Simulation summary

Crystal  Symmetry  System  Functional  Vacuum work function [eV]
tetragonal GeP(110)  -  10.0 Å film  LDA  4.52
trigonal Pt₂Al₃(112̄0)  P3̄m1  4.2 Å film  HSE06  4.80
tetragonal TiV(001)  P4/nmm  6.4 Å film  PBEsol  3.48
tetragonal Fe₈Si(101)  I4/mmm  9.3 Å film  HSE06  3.92